Simulation summary

We ran WC on neutral interstitial oxygen (O$_\text{i}$) in orthorhombic Y$_{2}$In$_{5}$Sn [Pbam, #55] (32-atom cell) and found that its density of states within about 0.4 eV of the Fermi energy is 0.439 states/eV per atom.